Calculated properties

According to HSE06+D3, a 2D slab of S₄Se₂Sn₃ (space group R3, no. 146) (2-layer-thick film) has an average nearest-neighbour interatomic distance of 2.587 angstrom, a thickness excluding van der Waals radii of 9.259 angstrom and an average interlayer distance d of 6.225 angstrom.
At the DFT-r2SCAN level, GeHfSiTi(010) surface (space group P2₁/m, no. 11) (7.4 Å thick) shows an average nearest-neighbour interatomic distance of 2.541 angstrom, a film thickness measured between the outermost atomic centers of 5.907 angstrom and a separation of the closest pair of atoms of 2.374 angstrom.
According to DFT-PBEsol, a (001) film of CrRh2 (about 11 Å thick, with V for the outermost Cr) has an average nearest-neighbour interatomic distance of 2.502 angstrom, a thickness excluding van der Waals radii of 9.428 angstrom and a distance from a substituted site to the nearest host atom in the film of 2.473 angstrom.
According to DFT-PBEsol, a thin (110)-oriented layer of tin monoarsenide (approximately 12 Å thick, with Ge on the outermost Sn sites) has an average nearest-neighbour interatomic distance of 2.685 angstrom, a thickness excluding van der Waals radii of 9.970 angstrom and a distance from a substituted site to the nearest host atom in the film of 2.583 angstrom.
At the DFT-r2SCAN level, Ag₃LaSb₂(101̄0) surface (space group P3̄m1, no. 164) (16.0 Å thick) shows an average nearest-neighbour interatomic distance of 2.851 angstrom, a film thickness measured between the outermost atomic centers of 15.12 angstrom and a separation of the closest pair of atoms of 2.652 angstrom.
According to DFT-HSE06, CdMgO₂(010) surface (space group Pmmn, no. 59) (4.5 Å thick) has an average nearest-neighbour interatomic distance of 2.158 angstrom, a film thickness measured between the outermost atomic centers of 2.369 angstrom and a separation of the closest pair of atoms of 2.076 angstrom.
At the DFT-PBEsol level, Co₃Rh(0001) surface (space group P6₃/mmc, no. 194) (4.1 Å thick) shows an average nearest-neighbour interatomic distance of 2.402 angstrom, a film thickness measured between the outermost atomic centers of 2.077 angstrom and a separation of the closest pair of atoms of 2.377 angstrom.
At the DFT-r2SCAN level, Ni₂PdPt(112̄0) surface (space group R3̄m, no. 166) (4.0 Å thick) shows an average nearest-neighbour interatomic distance of 2.436 angstrom, a film thickness measured between the outermost atomic centers of 2.737 angstrom and a separation of the closest pair of atoms of 2.200 angstrom.
According to DFT-PBEsol, Al₅Ga₄Zn(110) surface (space group P2/m, no. 10) (8.1 Å thick) has an average nearest-neighbour interatomic distance of 2.800 angstrom, a film thickness measured between the outermost atomic centers of 6.507 angstrom and a separation of the closest pair of atoms of 2.697 angstrom.
According to DFT-PBEsol, N₂NbV(100) surface (space group Imm2, no. 44) (7.1 Å thick) has an average nearest-neighbour interatomic distance of 2.042 angstrom, a film thickness measured between the outermost atomic centers of 5.651 angstrom and a separation of the closest pair of atoms of 1.949 angstrom.
According to DFT-PBEsol, a thin (001)-oriented layer of Ge₆NbTi₂ (thickness ≈ 14 Å, indexed as {0001} in the underlying hexagonal cell, Mo substituted for the outermost Ti) has an average nearest-neighbour interatomic distance of 2.593 angstrom, a thickness excluding van der Waals radii of 11.52 angstrom and a distance from a substituted site to the nearest host atom in the film of 2.495 angstrom.
At the DFT-r2SCAN level, GaPdRhZn(110) surface (space group F4̄3m, no. 216) (8.5 Å thick) shows an average nearest-neighbour interatomic distance of 2.556 angstrom, a film thickness measured between the outermost atomic centers of 6.711 angstrom and a separation of the closest pair of atoms of 2.507 angstrom.
According to DFT-PBEsol, the (11-20) surface of HfInSe2 (space group R3m) (5.4 Å film) has an average nearest-neighbour interatomic distance of 2.643 angstrom, a film thickness measured between the outermost atomic centers of 4.266 angstrom and a separation of the closest pair of atoms of 2.547 angstrom.
According to DFT-r2SCAN, Ba₂O₄V(001) surface (space group I4/mmm, no. 139) (13.3 Å thick) has an average nearest-neighbour interatomic distance of 2.155 angstrom, a film thickness measured between the outermost atomic centers of 10.26 angstrom and a separation of the closest pair of atoms of 1.849 angstrom.
At the r2SCAN+D3(BJ) level, a 2D slab of HfSe₆Ti₂ (space group P3̄1m, no. 162) (2-layer-thick film) shows an average nearest-neighbour interatomic distance of 2.572 angstrom, a thickness excluding van der Waals radii of 9.176 angstrom and an average interlayer distance d of 6.110 angstrom.
According to DFT-PBEsol, Ga₄P₃Sb(100) surface (space group I4̄2m, no. 121) (5.6 Å thick) has an average nearest-neighbour interatomic distance of 2.486 angstrom, a film thickness measured between the outermost atomic centers of 3.920 angstrom and a separation of the closest pair of atoms of 2.399 angstrom.